Computed values

When V2Ni in Fmmm (+2% biaxial strain in the (010) plane) is calculated with HSE06 hybrid DFT, the mean atomic volume is 12.2 Å3/atom.

We ran TPSS on Ti₂IrB₂ in P4/mbm and found that its mean atomic volume is 11.0 Å3/atom.

When GaCl₂I in P1̄ (1 GPa) is calculated with r²SCAN+D3(BJ), the mean atomic volume is 29.6 Å3/atom.

We ran SevenNet-0 (machine-learned potential) on SrCaAu₂Ga₂ in P3̄m1 (uniaxial strain ε = -0.75% along [11̄00]) and found that its mean atomic volume is 23.9 Å3/atom.